First-principles data

Y2MgSe4 (space group Fd-3m), at 600 K by r²SCAN+rVV10 → median heat-carrier MFP 42 nm, thermal-conductivity-weighted median phonon group velocity 2.1 km s⁻¹, κ-weighted median phonon relaxation time 17 ps
Ba(PF6)F (space group P-1) by r²SCAN (remark: without LO-TO splitting) → highest optical phonon frequency at Γ 854 cm^-1
monazite-type CaSeO₄ (space group No. 14) by r²SCAN → computed bandgap 4.54 eV
ordered CdSe₀.₇₅S₀.₂₅ (space group No. 31) by r²SCAN+rVV10 → vibrational free energy at 50 K 24 meV/atom, vibrational free energy at 100 K 17 meV/atom, vibrational free energy at 200 K -10 meV/atom, vibrational free energy at 298 K -47 meV/atom, vibrational free energy at 600 K -207 meV/atom, vibrational free energy at 1000 K -478 meV/atom
PtSnO₄ (platinum tin oxide) (space group No. 109), at 600 K by r²SCAN → median heat-carrier MFP 25 nm, thermal-conductivity-weighted median phonon group velocity 3.3 km s⁻¹, κ-weighted median phonon relaxation time 6.3 ps
BaAg₂O₄ (barium silver oxide) (space group No. 88) by r²SCAN + SOC (remark: The undoped crystal's own electrons and holes change the coefficient by 10 μV/K or more up to 10¹⁹ per cm³ at 900 K, and the second set's often at heavier doping and lower temperature too. Those values hang on the gap, and on giving electrons and holes the same relaxation time. r2SCAN usually makes a gap too narrow. HSE06 gives these bands a gap of 2.45 eV; The holes are so heavy that they may hop rather than move in bands, which the calculation assumes) → Seebeck coefficient S_a of the undoped material at 600 K 436 μV K⁻¹, Seebeck coefficient S_a of the undoped material at 900 K 247 μV K⁻¹, thermoelectric power of the undoped crystal parallel to the c axis at 600 K 46 μV K⁻¹, thermoelectric power of the undoped crystal parallel to the c axis at 900 K 30 μV K⁻¹
BaBe₂N₂ (barium beryllium nitride) (space group No. 140) by r²SCAN → highest phonon frequency ω_max 1049 cm^-1, maximum ω_LO(Γ) 1036 cm^-1, average phonon wavenumber 485 cm^-1, Debye temperature θ_D from the average phonon frequency 930 K, widest phononic band gap 21 cm^-1, ZPE 90.1 meV/atom
Gd₃Y₅O₁₂ (gadolinium yttrium oxide) (space group No. 1) by r²SCAN and HSE06 (remark: signs depend on the cell's orientation) → piezoelectric matrix element d31 (strain-charge form) 0.0 pC/N, piezoelectric matrix element d32 (strain-charge form) 0.0 pC/N, piezoelectric matrix element d33 (strain-charge form) 0.1 pC/N, piezoelectric matrix element d34 (strain-charge form) 0.1 pC/N, piezoelectric matrix element d35 (strain-charge form) 0.1 pC/N, piezoelectric matrix element d36 (strain-charge form) 0.0 pC/N
IrPSe (space group No. 29) by r²SCAN → rms displacement u_rms of Se along [100] at T = 298 K 0.054 Å, rms vibrational amplitude of Se in the b direction at 298 K 0.054 Å, 298 K rms displacement ⟨u_c²⟩^(1/2) of selenium atoms 0.054 Å
LaOsGe₃ (lanthanum osmium germanide) (space group No. 107) by PBEsol + SOC → electron-phonon coupling strength 0.37, relative contribution of the three lowest phonon branches to λ 25 %, superconducting critical temperature T_c 0.13 K, anisotropic T_c 0.15 K, Tc (McMillan) 0.15 K, T_c^AD 0.15 K
Ta₄AlC₃ MAX phase by r²SCAN → Ta root mean square displacement (1D RMSD) at 0 K 0.026 Å, Al root mean square displacement (1D RMSD) at 0 K 0.053 Å, C root mean square displacement (1D RMSD) at 0 K 0.049 Å
monazite-type CaSO₄ (space group No. 14), electrons by HSE06 + SOC → peak relaxation-time-normalized power factor at 300 K 3.2 ×10¹⁰ W/(m K² s), peak relaxation-time-normalized power factor at 600 K 10 ×10¹⁰ W/(m K² s), peak relaxation-time-normalized power factor at 900 K 18 ×10¹⁰ W/(m K² s)
NaCuO (sodium copper oxide) (space group No. 139) by r²SCAN + SOC (remark: The holes are so heavy that they may hop rather than move in bands, which the calculation assumes) → intrinsic conductivity per unit relaxation time (σ/τ) at T = 900 K 0.00066 ×10¹⁸ per Ω m s
AgCuGaF₆ (silver copper gallium fluoride) (space group No. 15) by r²SCAN → highest phonon frequency ω_max 563 cm^-1, maximum ω_LO(Γ) 563 cm^-1, average phonon wavenumber 257 cm^-1, Debye temperature θ_D from the average phonon frequency 494 K, widest phononic band gap 13 cm^-1, ZPE 47.9 meV/atom
MgRh₄Zn₂Si (magnesium rhodium zinc silicide) (space group No. 123) by r²SCAN → intraband plasma frequency Ω_p 5.7 eV, root-mean-square Fermi velocity 0.78 ×10⁶ m/s, spin-summed density of states at the Fermi energy 0.28 per eV per atom, electron-phonon coupling strength 0.13, transport electron-phonon coupling constant 0.14, phonon energy at which the cumulative transport electron-phonon coupling reaches half its total 18 meV
Sr₂ThH₈ (strontium thorium hydride) (space group No. 71) by r²SCAN → highest phonon frequency ω_max 1320 cm^-1, average phonon wavenumber 672 cm^-1, Debye temperature θ_D from the average phonon frequency 1289 K, widest phononic band gap 309 cm^-1, ZPE 125.0 meV/atom, specific isochoric heat capacity c_v at T = 298 K 0.316 J/g·K